According to hybrid DFT (HSE06), an N dangling bond (backed by three Ga) with added H near the interface of SiO2 on GaN(1-100) (0.9 Å into the GaN from interface 2) (remark: one site in one model; a lower structure may be missing; not checked against measurements) has a binding energy (positive if bound) relative to interstitial H 5.7 Å into the GaN (Fermi level at the VBM of GaN) of 2.09 eV, a binding energy (positive if bound) relative to interstitial H 5.7 Å into the GaN (Fermi level at mid-gap of GaN) of 3.55 eV and a binding energy (positive if bound) relative to interstitial H 5.7 Å into the GaN (Fermi level at the CBM of GaN) of 2.67 eV.